When intermetallic Ni5RuZn6 (Cmmm, #65) is calculated with r2SCAN meta-GGA, the free-carrier plasma frequency is 4.46 eV, the root-mean-square Fermi velocity is 5.25 ×10⁵ m/s, the ρλ is 13.8 ×10⁻¹⁶ Ω m², the lowest free-carrier plasma energy is 4.26 eV, the largest principal plasma frequency is 4.71 eV and the ρλ along the most favorable axis is 12.6 ×10⁻¹⁶ Ω m².

When SiPN3 (Cc, #9) is calculated with r2SCAN meta-GGA, the energy above the convex hull is 17 meV per atom, the cohesive energy per atom is 5.29 eV per atom and the ρ is 2.99 g/cm³.

We ran r2SCAN meta-GGA on VRh2Ir (Amm2) and found that its V 3d projected DOS at the Fermi level (states/eV per V atom) is 0.40, its Rh 4d projected DOS at the Fermi level (states/eV per Rh atom) is 0.46 and its Ir 5d projected DOS at the Fermi level (states/eV per Ir atom) is 0.40.

When CsK2Au3As2 (R-3m) is calculated with r2SCAN+rVV10, the density-of-states mass of conduction electrons is 0.24 m_e, the effective density of states in the conduction band at 300 K is 3e+18 cm^-3, the energy separation to the next conduction band is 0.63 eV, the effective mass of holes is 0.51 m_e, the DOS effective mass m*_DOS (holes) is 1.1 m_e and the effective DOS N_v (T = 300 K) is 3e+19 cm^-3.

We ran r2SCAN meta-GGA on intermetallic MgHfCo4 (F-43m, #216) and found that its absorption cross section per unit volume of a small sphere in water from 400 to 700 nm is 15 μm²/μm³ and its absorption cross section per unit volume of a small sphere in water from 700 to 1350 nm is 4.1 μm²/μm³.

When ScMgPt2 (P4/mmm) is calculated with r2SCAN meta-GGA, the ⟨V_Bader⟩(Sc) is 9.8 Å3, the ⟨V_Bader⟩(Mg) is 5.3 Å3 and the ⟨V_Bader⟩(Pt) is 25.7 Å3.

We ran r2SCAN meta-GGA on hafnium zirconium nickel arsenide (Hf2ZrNi4As4) (Pm, #6) (remark: metallic, and in good metals electrons carry most of the heat) and found that its bulk-to-shear modulus ratio is 2.14, its v_l is 5.06 km s⁻¹, its transverse acoustic velocity is 2.71 km s⁻¹, its average elastic wave velocity v_m is 3.03 km s⁻¹, its Debye temperature is 359 K and its minimum lattice thermal conductivity is 0.92 W/(m·K).

When silver indium bromide (AgInBr4) (P-42c, #112) is calculated with r2SCAN+rVV10, the mean atoms-in-molecules (AIM) charge on Ag is 0.47 e, the mean atoms-in-molecules (AIM) charge on In is 1.45 e and the mean atoms-in-molecules (AIM) charge on Br is -0.48 e.

We ran r2SCAN+rVV10 on lithium lead protactinium chloride (Li2PbPaCl8) (P-1, #2) and found that its density-of-states mass of conduction electrons is 11 m_e, its effective density of states in the conduction band at 300 K is 9.4e+20 cm^-3, its separation between the lowest conduction band and the next one of the same spin is 0.07 eV, its E_CBM(opposite spin) − E_CBM is 0.32 eV, its DOS effective mass m*_DOS (holes) is 20 m_e and its effective DOS N_v (T = 300 K) is 2.3e+21 cm^-3.

When potassium ytterbium beryllium fluoride (K2YbBe2F8) (R-3m, #166) is calculated with r2SCAN+SOC, the spin splitting of the valence band is 0.00 meV, the valence-band spin-splitting coefficient α is 0.00 eV Å, the conduction-band spin splitting is 0.00 meV and the spin-splitting strength α in the conduction band is 0.00 eV Å.

We ran r2SCAN meta-GGA on intermetallic Y2RhPtAl4 (Amm2, #38) and found that its free-carrier plasma frequency is 3.89 eV, its root-mean-square Fermi velocity is 4.37 ×10⁵ m/s, its ρλ is 15.6 ×10⁻¹⁶ Ω m², its lowest free-carrier plasma energy is 3.15 eV, its largest principal plasma frequency is 4.67 eV and its ρλ along the most favorable axis is 11.5 ×10⁻¹⁶ Ω m².

When intermetallic Sc6ZnIn3 (P2_1/m, #11) is calculated with r2SCAN meta-GGA, the Sc–Zn nearest-neighbor distance is 2.80 angstrom, the Sc–In nearest-neighbor distance is 2.94 angstrom and the first-neighbor distance r(Sc–Sc) is 3.10 angstrom.

We ran r2SCAN meta-GGA on niobium selenide (Nb2Se3) (P2_1/m, #11) and found that its ρ × λ (worst axis) is 74.4 ×10⁻¹⁶ Ω m².

When C9H11NO5S (P2_1, #4) is calculated with r2SCAN+rVV10, the H–O nearest-neighbor distance is 1.00 angstrom, the H–N nearest-neighbor distance is 1.03 angstrom, the C–H nearest-neighbor distance is 1.08 angstrom, the C–O nearest-neighbor distance is 1.21 angstrom, the first-neighbor distance r(C–C) is 1.39 angstrom and the O–S nearest-neighbor distance is 1.45 angstrom.

When magnesium antimonide (Mg2Sb) (I4/mmm, #139) is calculated with r2SCAN meta-GGA, the imaginary part of the interband dielectric function at 0.5 eV is 0.52, the imaginary part of the interband dielectric function at 0.75 eV is 1.0, the imaginary part of the interband dielectric function at 1 eV is 2.3, the imaginary part of the interband dielectric function at 1.25 eV is 12, the imaginary part of the interband dielectric function at 1.5 eV is 17 and the imaginary part of the interband dielectric function at 2 eV is 21.

When strontium palladium silicide (SrPd3Si) (Imma, #74) is calculated with r2SCAN meta-GGA, the volume per atom is 20.0 Å3/atom.

We ran r2SCAN meta-GGA on rubidium indium phosphide (Rb2InP) (Amm2, #38) and found that its r2SCAN E_g w/o SOC is 0.38 eV.

We ran r2SCAN+U+rVV10 shifted to the HSE06 gap on tin vanadium fluoride (Sn2VF6) (C2/m, #12) and found that its n(0) is 1.85, its ε_inf is 3.44, its refractive index at a wavelength of 589 nm is 1.93, its long-wavelength Δn is 0.083, its birefringence Δn at 589 nm is 0.088 and its direct absorption onset at α = 1 μm⁻¹ is 2.64 eV.

When Cu2FeGeS4 (Pmn2_1, #31) is calculated with r2SCAN meta-GGA, the ∂E_g/∂p is -4.4 meV/GPa, the calculated volume deformation potential of the band gap a_V is 0.36 eV, the calculated dE_g^dir/d ln V is 0.36 eV, the normalized volume derivative of the magnetic moment, (V/M)(dM/dV) is 0.20 and the modulus of hydrostatic compression is 81.0 GPa.

We ran r2SCAN+U shifted to the HSE06 gap on NiP2O7 (P-1) and found that its calculated offset of the absorption onset above the band gap is 0.14 eV, its direct absorption onset at α = 10 μm⁻¹ is 2.32 eV, its linear absorption coefficient (direct transitions, 589 nm) is 0.31 per μm and its photovoltaic efficiency limit of a 0.5 μm film from direct optical transitions is 18.6 %.

When ruthenium zinc phosphide (Ru2Zn2P) (P4/mbm, #127) is calculated with r2SCAN meta-GGA, the ρ × λ (worst axis) is 41.8 ×10⁻¹⁶ Ω m².

We ran r2SCAN+rVV10 on CuGa6Sb7Te8Cl24 (P-1, #2) and found that its ⟨V_Bader⟩(Cu) is 16.6 Å3, its ⟨V_Bader⟩(Ga) is 10.9 Å3, its ⟨V_Bader⟩(Sb) is 27.1 Å3, its ⟨V_Bader⟩(Te) is 38.3 Å3 and its ⟨V_Bader⟩(Cl) is 32.3 Å3.

We ran r2SCAN meta-GGA on Pt2SnSb (P-6m2) and found that its B_0 is 144 GPa.

When barium cobalt ruthenium oxide (Ba3Co2RuO9) (Cm, #8) is calculated with r2SCAN+U, the ∂E_g/∂p is -29.5 meV/GPa, the calculated volume deformation potential of the band gap a_V is 3.36 eV, the calculated dE_g^dir/d ln V is 2.91 eV, the normalized volume derivative of the magnetic moment, (V/M)(dM/dV) is 0.87 and the modulus of hydrostatic compression is 114 GPa.